{"compound": "ZrSiO4", "space_group": "I41/amd", "system": "Mn migration by the interstitial mechanism, path: the lowest for long-range travel along one line, charge +3", "method": "DFT (r2SCAN)", "remark": "the supercell may bias an open shell's anisotropy; not checked against measurements", "lowest eigenvalue of the saddle-point elastic dipole tensor relative to the orientation-averaged ground state (positive for lattice expansion) [eV]": -2.2, "middle eigenvalue of ΔP = P_saddle − ⟨P_ground state⟩, with ⟨ ⟩ the average over orientations (positive for lattice expansion) [eV]": 1.3, "largest principal value of the saddle-point elastic dipole tensor relative to the orientationally averaged ground-state dipole tensor (positive for lattice expansion) [eV]": 3.2}
{"compound": "gaseous FeBr", "system": "name: iron monobromide", "method": "binary-encounter-Bethe (BEB) theory on G0W0 levels//ωB97X-D3(BJ)", "remark": "not checked against measurements; a ground state's spin is unsure", "peak electron-impact TICS [Å²]": 8.47, "electron energy at the ionization cross section maximum [eV]": 62}
{"compound": "a-InGaZnO4", "system": "In atom (neighbours O at 2.07, 2.08, 2.08, 2.16 and 2.17 Å; nearest metal Ga at 3.05 Å; 2.6 Å from the defect) at an O vacancy holding one H (charge 0; as H on metal; the missing O was bonded to 3 In and 1 Zn; nearest metals Zn at 1.8 Å, In at 2.2 Å, In at 2.4 Å, In at 2.6 Å and Zn at 3.0 Å)", "method": "LAK on r²SCAN geometries", "remark": "a learned potential made the glass; it may ionize in a larger cell; this form is never the stable one in HSE06", "atomic s spin population ρ_s in the PAW sphere [electrons]": 0.005, "p component of the local spin magnetization in the PAW sphere [electrons]": 0.002, "d-orbital spin population in the atom's PAW sphere [electrons]": 0.001}
{"compound": "hydroxylated α-Al2O3(0001), with 15.3 bridging OH per nm²", "system": "band of the bend of OH bonded to two Al (the 3rd highest in wavenumber of 7 such; one mode per cell) at the reacting site before the step O-H* + (O)2MoF4* → (O)3MoF3* + HF (earlier: MoF6 binds at O-H and loses F as HF, then the grafted group loses F as HF to another O-H), 1.4 nm² cell", "method": "rev-vdW-DF2", "remark": "such values missed their lab check in r2SCAN+rVV10", "vibrational frequency in the harmonic approximation [1/cm]": 879}
{"compound": "hexagonal GeO2", "system": "Pt-for-Ge substitution (PtGe)", "method": "DD-RSH-CAM", "d_NN(Pt–O) at q = -1 [angstrom]": 1.92, "Δr(Pt) from the lattice site, q = -1 [angstrom]": 0.13, "d_NN(Pt–O) at q = -2 [angstrom]": 1.99, "Δr(Pt) from the lattice site, q = -2 [angstrom]": 0.09, "d_NN(Pt–O) at q = -4 [angstrom]": 2.06, "Δr(Pt) from the lattice site, q = -4 [angstrom]": 1.04}
{"compound": "4-atom gold nucleus on the clean InP(110) surface", "system": "unreacted with the surface", "method": "HSE06+D3(BJ)//r²SCAN+rVV10", "remark": "the same calculation in r2SCAN+rVV10 missed its lab check; rests on an intact structure that is metastable against reacting with the surface; the flat form isn't level", "energy change on going from the flat-lying to the heaped or upright form [eV]": 0.76}
{"compound": "α-As2Te3", "system": "K-for-As substitution (KAs), on the 4i site with 3 Te neighbours at a mean 2.67 Å, with the pure elements as reservoirs", "method": "rev-vdW-DF2 with HSE06 band edges", "remark": "a lower state may be missing; not checked against measurements", "formation energy with the Fermi level at midgap [eV]": -0.81, "stable charge state q at midgap E_F [e]": -2}
{"compound": "a-Al2O3/a-SiO2 stack", "system": "O vacancy (charge 0; 3.7 Å into the amorphous Al2O3 from the interface; nearest its centre are Al at 1.5 Å, Al at 1.6 Å and Al at 1.8 Å) in a stack", "method": "PBEsol on HSE06 geometries", "remark": "atoms' shifts narrowly missed their lab check; one small model of the interface", "defect-induced initial-state O 1s binding-energy shift for one atom 2.7 Å from the defect center (2nd highest value among 3 site types at that distance) [eV]": 0.04, "change in O 1s binding energy on introducing the defect (initial-state model, single-atom value, highest among 3 kinds of site 2.7 Å from the defect centre) [eV]": 0.17, "defect-induced O 1s core-level binding energy shift (initial-state approximation, single atom at 2.8 Å from the defect centre, lower-valued of 2 groups there) [eV]": -0.06, "defect-induced O 1s XPS binding energy shift in the initial-state approximation for the one atom of the higher-valued of 2 types located 2.8 Å from the center of the defect [eV]": 0.08, "defect-induced initial-state Al 2p core-level shift for one atom 2.8 Å from the defect center [eV]": 0.02, "defect-induced initial-state O 1s core-level shift for one atom 2.9 Å from the defect center [eV]": -0.06}
{"compound": "4H-SiC", "system": "Zn-for-Si substitution (ZnSi), 4H polytype, hexagonal (h) Si site, charge -1, 1 unpaired electron, no free-carrier scattering, averaged over directions", "method": "r²SCAN + T-matrix and Boltzmann transport", "remark": "this method missed its lab check on dopants that give free carriers; the defect's scattering is probably a little low; leaves out scattering by the defect's spin or reorientation; rough, as it's largely extrapolated to long waves; rough, as its electronic state depends on the k-points", "lattice thermal conductivity at 300 K for a defect concentration of 1 × 10²¹ cm⁻³ [W m⁻¹ K⁻¹]": 73.4}
{"compound": "a 6-layer stack of WSe2 in AbA BcB AbA CaC BcB CaC stacking", "system": "sites lettered from the bottom, anions in capitals", "method": "DFT (LDA)", "remark": "not checked against measurements", "calculated energy band gap [eV]": 0.90}
{"compound": "reaction Ir(CH2CHCH2)(CO)3(g) + 7/2 H2(g) → Ir(s) + 3 CO(g) + 3 CH4(g)", "method": "RPBE//rev-vdW-DF2", "remark": "this method missed its lab check, putting depositions too far uphill", "electronic energy of reaction [eV]": -1.77, "ΔG at 200 °C with each gas at 1 bar [eV]": -2.58, "ΔG at 300 °C with each gas at 1 bar [eV]": -2.82, "ΔG at 400 °C with each gas at 1 bar [eV]": -3.04}
{"compound": "low quartz (SiO2)", "system": "Al-K pair (Al_Si–K_i), in its lowest form at each charge", "method": "DFT (r2SCAN)", "remark": "the supercell may bias an open shell's anisotropy; depends on the cell's size; not checked against measurements", "P_min (q = +1, E_F at VBM), lowest principal value of the elastic dipole tensor P_ij (P > 0 for expansion) [eV]": 2.7, "elastic dipole P_mid (intermediate eigenvalue, positive for outward expansion of the crystal), charge +1, E_F = VBM [eV]": 9.6, "maximum principal elastic dipole, charge +1, E_F − E_VBM = 0 (positive for expansion) [eV]": 17.2}
{"compound": "Cl-terminated Ge(111) (one Cl per top Ge atom) with 3.2 Cl per nm² additionally adsorbed", "system": "removal of one surface atom as GeCl4(g), 1.25 nm² cell", "method": "RPBE//r²SCAN+rVV10", "remark": "not checked against measurements; a rebuilt layer, which a real surface needn't reach; an upper bound", "E_rem, lowest value among the sites found, any ligands sourced from the surface [eV]": -0.02}
{"compound": "fivefold-coordinated site on ScF3(100)", "system": "ligand transfer F* + SiCl(CH3)3 → Cl* + SiF(CH3)3, which hands Cl to a top Sc atom (originally bonded to 5 F), 1.62 nm² cell", "method": "r²SCAN+rVV10", "Bader atomic charge of the reacting scandium atom in the transition-state structure [e]": 2.25, "Bader atomic charge of the reacting fluorine atom in the transition-state structure [e]": -0.80, "Bader atomic charge of the reacting silicon atom in the transition-state structure [e]": 2.89, "Bader atomic charge of the reacting chlorine atom in the transition-state structure [e]": -0.70}
{"compound": "AlFI2* → AlFI* + I* on D0₂₃-ZrAl3(110), Al-terminated", "method": "rev-vdW-DF2", "remark": "this method missed its lab check", "forward barrier E_a,fwd, referenced to the adsorbed reactant [eV]": 0.09, "E_a,app (from the gas-phase reactant) [eV]": -2.53}
{"compound": "Rh(C2H4)2(acac)* on Rh(111) with 6.4 pre-adsorbed CH3* per nm²", "system": "1.57 nm² cell, acac: acetylacetonate", "method": "rev-vdW-DF2", "remark": "this method missed its lab check on clean surfaces", "energy of adsorption (negative = exothermic) [eV]": -0.90}
{"compound": "amorphous Ga-Zn-O with Ga:Zn = 5:1", "system": "O atom (of a hydroxyl; neighbours Ga at 1.90 Å (which has 4 O), Zn at 1.97 Å (4 O); H at 1.032 Å; 1.03 Å from the defect) at interstitial H (charge +1; as a hydroxyl; nearest metals Ga at 2.3 Å, Zn at 2.3 Å, Ga at 2.7 Å, Ga at 3.0 Å and Ga at 3.6 Å)", "method": "DFT (r2SCAN)", "remark": "not checked against measurements; a learned potential made the glass; without the cell's charged background, about 0.2 eV higher per unit of positive charge; with the core hole its sign may differ", "initial-state oxygen 1s core-electron binding energy minus its mean value in the film without defects [eV]": 0.25, "initial-state contribution to the O 1s binding energy shift, referenced to the same atom with no defect present [eV]": 0.20}
{"compound": "pristine Si(001)(2×1)", "system": "band of the antisymmetric Sn-H stretch of SnH3 bonded to Ge (one mode per cell) at the reacting site after the step SnH4(g) → SnH3* + H* (at neighbouring atoms of two dimers in one row (bare Ge and bare Ge)), 2.4 nm² cell", "method": "r²SCAN+rVV10", "remark": "not checked against measurements; the product may have lower forms", "integrated IR absorption intensity per cell, polarised along the surface normal [km/mol]": 13}
{"compound": "CoSi2", "space_group": "#225", "system": "cleavage along a (111) plane doped with O at Si sites, fluorite-type structure, 2.05 O per nm² or 1 per 4 primitive cells of the plane, neutral cell, cut between atomic planes 1.53 Å apart, with Si outermost on both sides", "method": "RPBE on rescaled r²SCAN geometries", "remark": "not checked against measurements; may be of another magnetic state", "segregation energy per O atom from the bulk to the relaxed fracture surface (negative for an embrittler) [eV]": -1.51, "change in relaxed work of separation ΔW_sep/W_sep,0 relative to the pure crystal [%]": -18.3, "relaxed W_sep (total for the two surfaces) [J/m^2]": 2.15}
{"compound": "sublimation 1/2 Zr2(hmds)2(NMe2)4Cl2(s) → ZrC10ClH30N3Si2(g)", "system": "molecular crystal, space group C2/c, 2 formula units per primitive cell", "method": "rev-vdW-DF2", "remark": "this method missed its lab check on differences between like compounds; this functional's sublimation energies depend on the pseudopotentials", "static sublimation energy without vibrational contributions [kJ mol⁻¹]": 124.6, "ΔH_sub(298 K) estimated as ΔE_static − 2RT [kJ mol⁻¹]": 119.6}
{"compound": "NbAl3", "space_group": "I4/mmm", "system": "interstitial He, most stable site, He next to 5 Al, He taken from He gas", "method": "RPBE on rescaled r²SCAN geometries", "remark": "not checked against measurements", "energy of solution ΔE_sol (ZPE not included) [eV]": 3.82, "energy of dissolution (r2SCAN ZPVE included) [eV]": 3.93}
{"compound": "RhCl3 + HF → RhHCl3F (gas phase, oxidative addition)", "method": "PW6B95-D3(BJ)//ωB97X-D3(BJ)", "remark": "the same calculation in ωB97M-V missed its lab check on transition metals' reaction enthalpies; a ground state's spin is unsure; a species has a lower, rearranged form", "molar reaction enthalpy Δ_rH at T = 298 K [kJ mol⁻¹]": 132.1}
{"compound": "bare tetragonal W2N(001), of the β-Mo2N type", "system": "ordered monolayer of the thiol C8H18S (R-SH → RS* + ½ H2, R = octyl), 3.64 molecules per nm², 2 per cell", "method": "rev-vdW-DF2", "remark": "not checked against measurements; the uncoated surface has a lower, rebuilt form", "SAM formation energy per molecule vs the unfunctionalized surface and gas-phase precursor (negative if exothermic) [eV]": -2.81, "monolayer formation energy per unit area from the uncoated surface and the gas (negative if favourable) [eV/nm²]": -10.2}
{"compound": "zinc-blende Si0.5Ge0.5", "system": "Sb-F pair (Sb_Si–F_i), an ordered alloy, charge 0, atom: F with 1 Si at 1.85 Å, part of the defect", "method": "HSE06 ΔSCF on r²SCAN geometries", "remark": "such values missed their lab check, which had only other elements; one k-point can split like atoms by about 0.3 eV", "ΔE_B(F 1s) relative to F_i (q = -1) [eV]": 0.36}